First-principles data

| Crystal | Symmetry | Method | Result | experiment |
|---|---|---|---|---|
| CuGaS2 | R3m | DFT (PBE) | density ρ 4.587 g cm⁻³; mean nearest-neighbor separation 2.337 Å; cell parameter a 3.744 Å; lattice parameter c 17.66 Å; shortest Cu–X distance (X any atom) 2.301 Å | CuGaS2 (gallite, I-42d): density = 4.36 g/cm³ |
| WPdSi | Cm | r2SCAN meta-GGA | density ρ 12.19 g cm⁻³; mean nearest-neighbor separation 2.520 Å; cell parameter a 9.586 Å; b 2.785 Å; lattice parameter c 13.49 Å; lattice angle β of the conventional cell 105.7 deg | - |
| bcc Fe | Im-3m | DFT (PBEsol) | density ρ 8.582 g cm⁻³; mean nearest-neighbor separation 2.412 Å; cell parameter a 2.785 Å; average of the 8 shortest interatomic distances from the Fe site 2.412 Å | density = 7.86 g/cm³ (α (bcc)), a = 2.866 Å (bcc, ferrite phase in carbon steel) |
| TaC | F-43m | r2SCAN meta-GGA | density ρ 11.50 g cm⁻³; mean nearest-neighbor separation 2.084 Å; cell parameter a 4.812 Å; shortest Ta–X distance (X any atom) 2.084 Å | TaC (Fm-3m): density = 14.3 g/cm³ (298 K) |